| Compound | Space group | Case | Functional | Remark | Result |
|---|---|---|---|---|---|
| YAl3N4 | Cm, No. 8 | Ni_Y, ordered alloy, chemical potentials referenced to the elemental phases | HSE06 | a hybrid suits this metal reservoir poorly; not checked against measurements | defect formation energy at the valence band maximum (q = -1) 4.81 eV |
| reaction C(OH)2(g) → C(OH)(g) + OH(g) | - | - | PBE0-D3(BJ)//ωB97X-D3(BJ) | not checked against measurements | ΔE_diss(0 K) 4.61 eV |
| PtSe2 (top)/SnS2 (bottom) bilayer with antiparallel alignment and AbC BaC stacking | - | stacking notation starts at the bottom, capitals mark anions, common in-plane lattice imposed on the layers | optB86b-vdW | not checked against measurements | out-of-plane potential difference (top minus bottom, in vacuum) -99.5 mV; in-plane rigid-layer mode frequency 16.6 cm⁻¹; rigid-layer breathing mode frequency 27.0 cm⁻¹ |
| Hf + Pt system (two neutral atoms in free space) | - | lowest-energy state found, separate α and β spatial orbitals | scalar-relativistic Hartree-Fock | unlike r2SCAN's | 2M_S at R = 2 Å 2 |
| Ti | P63/mmc | randomly placed Si atoms on Ti sites, 12.0 per 100 lattice sites | LDA on PBEsol geometries | - | Fermi-level DOS per atom 1.1 states/(eV atom) |
| Hf0.5Zr0.5O2 (polar orthorhombic Pca2₁) doped with Ca on 3.12% of the cation sublattice and charge-balanced by vacancies on 1.56% of O sites | - | epitaxial constraint: polar phase (111), biaxial strain +2%, orientation of lowest energy for this phase, 1 SQS, Zr16Hf15CaO63 | PBEsol | not checked against measurements | total energy relative to the ferroelectric orthorhombic (Pca2_1) film 0.0 meV per formula unit |
| an extra Ru atom in amorphous La2O3 | - | charge +1, Fermi level at mid-gap, mean over cells' lowest sites | DD-PBE0 on r2SCAN geometries | not checked against measurements; a learned potential made the glass; the glass settled further in some cells | solution energy relative to a free ruthenium atom -4.18 eV |
| aqueous [RuO4(OH)]⁻ | - | distorted trigonal bipyramidal, singlet | B3LYP-D4/C-PCM with no outer waters | - | maximum harmonic frequency ω_max 3787 cm⁻¹ |